First-principles data

crystal	space group	system	method	result
Zr₃TaSe₈ (zirconium tantalum selenide)	-	P_Se (site 4 of 4) in a sheet, dopant: P, 6.25%	LDA	DOS within ~0.4 eV of EF 0.294 states/eV per atom
Ti2PdSi2	P4/mbm	neutral Pd vacancy, 30-atom cell	LDA	DOS within ~0.4 eV of EF 0.680 states/eV per atom
Hf₂Ta₃Nb₂C₇ (hafnium tantalum niobium carbide)	I4mm, No. 107	N_C (site 6 of 7), dopant: N, 7.14%	PBEsol	DOS within ~0.4 eV of EF 0.299 states/eV per atom
Y5ZrSb6	C2/m	neutral Sb vacancy (site 2 of 2), 36-atom cell	HSE06	DOS within ~0.4 eV of EF 0.274 states/eV per atom
Cu₉Zn₂Ge (copper zinc germanide)	P4/mmm, No. 123	Al_Zn, 1/8 substitution	HSE06	DOS within ~0.4 eV of EF 0.215 states/eV per atom
MoVSe₄ (molybdenum vanadium selenide)	Pmma, No. 51	neutral v_Mo, 24-atom supercell	rVV10	DOS within ~0.4 eV of EF 0.562 states/eV per atom; electron spin polarization in an energy window around EF -3.37 %; total spin moment per cell 0.708 μ_B; max. atomic spin moment ms 0.315 μ_B
Ca5MgGa2	Fmmm	neutral Mg vacancy, 32-atom cell	MS-B86bl	DOS within ~0.4 eV of EF 0.846 states/eV per atom
Ba₅Ga₂Al₃Sn intermetallic	P6̄m2, No. 187	Tl_Ga, 1/6 substitution	MS0	DOS within ~0.4 eV of EF 0.427 states/eV per atom